Simulation summary

At the LDA (VWN) level, Au5Cu (P-3m1) shows a density of states within about 0.2 eV of the Fermi level of 0.297 states/eV per atom.
At the TM level, PdAu2AgIn (P3m1) shows a density of states within about 0.2 eV of the Fermi level of 0.349 states/eV per atom.
At the PBEsol level, tetragonal WRu2Ni intermetallic (#123) (-2% [001] uniaxial strain) shows a density of states within about 0.2 eV of the Fermi level of 0.577 states/eV per atom, a mean Fermi velocity of 4.646 10⁵ m/s, an energy relative to the unstrained cell of 4.047 meV/atom and a uniaxial stress, positive in tension of -4.887 GPa.
At the PBEsol level, Y3Ni2Au (P4/mmm) (on the lattice of Y3Ni2Cu) shows a density of states within about 0.2 eV of the Fermi level of 0.711 states/eV per atom.